DFT results

formula & symmetry & system & theory & lowest ω_opt(Γ) (< 0 if imaginary) [cm⁻¹] \\
\hline
tetragonal Cd2ZnS2Se & I-4m2 & +1% biaxial strain in the (001) plane & PET-OMat-S (machine-learned potential) & 45.78 \\
orthorhombic WNb & Cmmm & - & PET-MAD-S 1.6 (machine-learned potential) & 145.8 \\
monoclinic TiSe2O6 & P2_1/c & +1.5% biaxial strain in the (100) plane & DFT-PBE & 24.20 \\
Ru11Ir & Pmm2 & - & SevenNet-l3i5 (machine-learned potential) & 60.25 \\
monoclinic Rb4Pd3Ni3S8 & C2 & - & SevenNet-0 (machine-learned potential) & 13.63 \\
CsAu3Se2 & P-3m1 & - & DFT-PBE & 25.53 \\
orthorhombic MgZnO2 & Pmn2_1 & -3% uniaxial strain along [010], other dimensions held & DFT-PBE & 108.0 \\
monoclinic SbAl5PAs5 & Cm & - & GFN1-xTB (tight binding) & 24.63 \\
hexagonal Zr3C2 & P6_3/mmc & - & PET-MAD-S 1.6 (machine-learned potential) & -27.32 \\
cubic BaCaYAsO6 & F-43m & - & MACE-MPA-0 (machine-learned potential) & -139.9 \\
Zn2SSe & P-4m2 & +1.5% biaxial strain in the (001) plane & CHGNet 0.3.0+D3(BJ) (machine-learned potential) & 90.04 \\
orthorhombic WMo & Cmmm & +2% biaxial strain in the (100) plane & PET-OMat-S (machine-learned potential) & 134.3 \\